{"formula": "PdIn", "sg": "Pm-3m", "xc": "SevenNet-l3i5 (machine-learned potential)", "volume [Å³/atom]": 18}
{"formula": "fluorite-type NiSi2", "case": "[111] axis strained uniaxially by +1%", "xc": "DFT-PBE", "lowest optical phonon at the zone centre (negative if imaginary) [cm⁻¹]": 287.6}
{"formula": "Sn3PbSr2O9", "sg": "P4/mmm, tetragonal", "case": "at 4 GPa", "xc": "LAK", "electron effective mass [m_e]": 0.27}
{"formula": "TiPbLiH6", "sg": "F-43m, cubic", "xc": "DFT (r2SCAN)", "magnetic moment [μB/atom]": 0.1}
{"formula": "IrPdPt2Si4", "sg": "Pm, monoclinic", "case": "fixed Pt2PdNiSi4 cell", "xc": "DFT-PBEsol", "mean distance to the nearest neighbour [Å]": 2.392, "mean distance from the Ir site to its 10 nearest neighbours [Å]": 2.598}
{"formula": "InGaS2", "sg": "P63mc", "case": "+1.5% biaxial strain in the (0001) plane", "xc": "PET-MAD-S 1.6+D3(BJ) (machine-learned potential)", "volume [Å³/atom]": 24}
{"formula": "AlTiY2O6", "sg": "Fm-3m, cubic", "xc": "PET-OMat-S (machine-learned potential)", "lowest optical phonon at the zone centre (negative if imaginary) [cm⁻¹]": -264.3}
{"formula": "VTiO4", "sg": "Pmmm, orthorhombic", "case": "-0.5% equibiaxial strain in (001)", "xc": "DFT-PBEsol", "density of states within about 0.4 eV of the Fermi level [states/eV per atom]": 0.394, "spin polarisation near the Fermi level [%]": 86.27, "largest spin moment on one atom [μB]": 0.986}
{"formula": "Al6Pt3Co", "sg": "P3m1, trigonal", "xc": "DFT-PBEsol", "formation energy [eV/atom]": -0.9}
{"formula": "ordered CdSe0.75Te0.25", "sg": "P3m1, trigonal", "xc": "PET-MAD-S 1.6 (machine-learned potential)", "formation energy [eV/atom]": -0.7}
{"formula": "Bi2AlPbLi", "sg": "Pmmm, orthorhombic", "xc": "DFT (LDA)", "remark": "doubtful: the k-mesh, or the interpolation on it, may be too coarse", "density of states within about 0.2 eV of the Fermi level [states/eV per atom]": 0.512}
{"formula": "MnAuC2O6", "sg": "R-3, rhombohedral", "xc": "DFT-PBE", "remark": "doubtful: it includes the strain energy of another functional's geometry", "formation energy [eV/atom]": -1.0}
{"formula": "MnFe3Nd2Ge4", "sg": "P-4m2, tetragonal", "xc": "DFT-PBE", "volume [Å³/atom]": 17}
{"formula": "Tl3AsS3", "sg": "R3m, rhombohedral", "xc": "DFT-PBEsol", "lattice constant a [Å]": 9.448, "lattice constant c [Å]": 6.973, "density [g/cm³]": 7.248, "mean distance to the nearest neighbour [Å]": 2.586, "shortest distance from Tl to its first shell of neighbours [Å]": 3.006, "longest distance from Tl to its first shell of neighbours [Å]": 3.014, "experimental value": "a = 9.571, c = 6.989 Å (ellisite, hexagonal axes, X-ray diffraction), density 7.04 g/cm³ (ellisite, X-ray density, X-ray diffraction)"}
{"formula": "Mn4Fe3PbO12", "sg": "R-3, rhombohedral", "xc": "DFT (r2SCAN)", "largest spin moment on one atom [μB]": 4.030}
{"formula": "InCu2LaO4", "sg": "C2/m, monoclinic", "case": "+1% equibiaxial strain in (001)", "xc": "SevenNet-0 (machine-learned potential)", "lowest optical phonon at the zone centre (negative if imaginary) [cm⁻¹]": 74.92}